DFT results

RPBE on rescaled PBEsol geometries predicts that an unsupported 0.99-nm-thick nanosheet with (0001) faces, made of cobalt (Co) (P63/mmc, #194) (5 monolayers, 300 K, transport along [1-100]) (remark: not checked against measurements; a lower magnetic state may have been missed) has a width-normalized ballistic conductance at ΔE_F = -0.2 eV of 14.4 G₀/nm, a width-normalized ballistic conductance at ΔE_F = -0.1 eV of 15.4 G₀/nm, a width-normalized ballistic conductance at ΔE_F = +0.1 eV of 14.7 G₀/nm and a width-normalized ballistic conductance at ΔE_F = +0.2 eV of 14.9 G₀/nm. DD-r2SCAN gives an interstitial Ag atom in baddeleyite-type hafnium dioxide (spin magnetic moments of 0 and 1 μB in charge states +3 and +2, respectively) a mass-weighted lattice relaxation ΔQ between the +3 and +2 charge states of 2.06 amu^½ Å and a max. atomic displacement, +3/+2 of 0.12 Å.